First-principles data

[HSE06+D3(BJ)//r2SCAN+rVV10] a 6-atom Ru cluster on bare α-Al2O3(0001), lowest form found, unreacted with the surface (remark: the same calculation in r2SCAN+rVV10 missed its lab check; the flat form isn't level): binding energy per atom against isolated adatoms (positive if bound) = 2.00 eV, binding energy per atom against free atoms (positive if bound) = 3.65 eV, energy to split into adsorbed clusters of 4 and 2 atoms = 3.08 eV
[r2SCAN+rVV10] model native oxide of Cu: Cu2O(100), bridging OH coverage 5.6 per nm², reaction Ru(cymene)(chd) → C16H21Ru* + H* (by C-H scission; Ru(cymene)(chd) = (1,3-cyclohexadiene)(p-cymene)ruthenium), 1.43 nm² cell (remark: not checked against measurements): reaction energy (from the separated reactants to the adsorbed products) = 0.08 eV
[harmonic transition-state theory on optB88-vdW//rev-vdW-DF2] the reaction Rh(Cp)* + H* → Rh* + CpH* on Si-terminated MnP-type RhSi(011) (axes b < a < c) (remark: the same calculation in rev-vdW-DF2 missed its lab check on barriers; the path may rise further; only an estimate, as no saddle converged): log10 of the forward rate constant in s⁻¹ (200 °C, per site at unit coverages) = -11.9, log10 of the forward rate constant in s⁻¹ (300 °C, per site at unit coverages) = -7.7, log10 of the forward rate constant in s⁻¹ (400 °C, per site at unit coverages) = -4.8, log10 of the backward rate constant in s⁻¹ (300 °C, per site at unit coverages) = 0.9
[harmonic transition-state theory on optB88-vdW//rev-vdW-DF2] cleavage of hydrogen from surface-bound CH3C(CH2)CH2, with CH3C(CH)CH2 and H both staying adsorbed, on Al3Ta(110) terminated by aluminum (remark: the same calculation in rev-vdW-DF2 missed its lab check on barriers; a lower minimum than the products' lies just after the saddle): log10 of the backward rate constant in s⁻¹ (300 °C, per site at unit coverages) = 11.0